Calculated properties

HSE run on K2CrH5 (space group P4/mmm) (remark: not the ground state) finished: highest zone-center phonon frequency of the computed cell = 1551 cm-1, maximum site-projected spin moment = 2.387 Bohr magnetons
HSE run on Cu2Ga2SSe3 (space group C2, No. 5) finished: highest zone-center phonon frequency of the computed cell = 335.1 cm-1, mixing energy relative to CuGaSe2 and CuGaS2 in the I-42d structure = 4.398 meV/atom
rVV10 run on AlPS3 (space group C2/m, No. 12) finished: highest zone-center phonon frequency of the computed cell = 492.3 cm-1
MACE-MPA-0 (machine-learned potential) run on Sc2NbVSi2 (space group P-4m2) finished: highest zone-center phonon frequency of the computed cell = 321.4 cm-1, mixing energy relative to ScNbSi and ScVSi in the P4/nmm structure = -12.14 meV/atom
EAM (force field) run on TiTa2W (space group C2) finished: highest zone-center phonon frequency of the computed cell = 258.9 cm-1, mixing energy relative to TiW3 and TiTa3 in the Immm structure = -12.93 meV/atom
GGA-PBEsol run on BaO5SiSr2 (space group Fmmm, No. 69) finished: highest zone-center phonon frequency of the computed cell = 903.3 cm-1
GGA-PBEsol run on Cs3F2H (space group P-3m1, No. 164) finished: highest zone-center phonon frequency of the computed cell = 680.5 cm-1
r²SCAN run on AgCsF5K (space group Pmmm, No. 47) (remark: doubtful) finished: highest zone-center phonon frequency of the computed cell = 507.1 cm-1
MACE-MPA-0 (machine-learned potential) run on SnSi2Ge2O9 (space group C2) finished: highest zone-center phonon frequency of the computed cell = 1042 cm-1, mixing energy relative to SnGe4O9 and SnSi4O9 in the C2 structure = -18.63 meV/atom
EAM (force field) run on CuPt4 (space group Fmmm, No. 69) finished: highest zone-center phonon frequency of the computed cell = 215.8 cm-1
r²SCAN run on Cs4KRb3Te4 (space group P-43m, No. 215) finished: highest zone-center phonon frequency of the computed cell = 86.88 cm-1, mixing energy relative to CsRbTe and CsKTe in the F-43m structure = 0.308 meV/atom
GGA-PBEsol run on Cl4I2Rb2Se (space group I4/mmm, No. 139) finished: highest zone-center phonon frequency of the computed cell = 263.1 cm-1
HSE06+D3 run on Cl4S3SeY4 (space group Fmm2, No. 42) finished: highest zone-center phonon frequency of the computed cell = 325.9 cm-1, mixing energy relative to YSCl and YSeCl in the Pmmn structure = 3.748 meV/atom
r2SCAN+rVV10 run on O2PbSr (space group P4mm, No. 99) finished: highest zone-center phonon frequency of the computed cell = 428.9 cm-1
rVV10 run on As2Sb2Se5Te (space group Cm, No. 8) finished: highest zone-center phonon frequency of the computed cell = 214.9 cm-1, mixing energy relative to SbAsTe3 and SbAsSe3 in the C2/m structure = 8.019 meV/atom
r²SCAN run on ordered Ge0.25Si0.75 (space group C2/m, No. 12) finished: highest zone-center phonon frequency of the computed cell = 507.4 cm-1